| compound | case | theory | remark | electron affinity χ [eV] |
|---|---|---|---|---|
| BiSb3Se3Te3 | ultrathin sheet, uniaxially strained in-plane by +2%, normal to a shortest lattice vector | HSE06@PBE | doubtful | 4.57 |
| Pt3SSe5 | ultrathin sheet | revTPSS | doubtful | 4.17 |
| ZrSSe | ultrathin sheet, +0.5% equibiaxial in-plane strain | r2SCAN | doubtful | 5.19 |
| AsSbSe2Te | ultrathin sheet | PBEsol | - | 4.77 |
| NbSeI2 | ultrathin sheet, +2.4% equibiaxial in-plane strain | HSE06 | - | 4.28 |
| MoWSe4 | ultrathin sheet, +4.5% equibiaxial in-plane strain | LDA | - | 4.48 |
| BiOI | ultrathin sheet, uniaxial ε = +2% along the shortest lattice translation | PBE0@PBE | - | 4.12 |
| SnHfS4 | ultrathin sheet | PBEsol | - | 6.28 |
| ScInNb2S4Se4 | sheet, +4% biaxial strain in its plane | r2SCAN | doubtful | 5.45 |
| BiSbGa2Te6 | ultrathin sheet, +3% equibiaxial in-plane strain | HSE06@PBE | doubtful | 4.55 |
| InCl | ultrathin sheet, keeping the InBr lattice | PBE | - | 2.62 |
| Bi2SbAsSe3Te3 | ultrathin sheet | PBEsol | doubtful | 4.79 |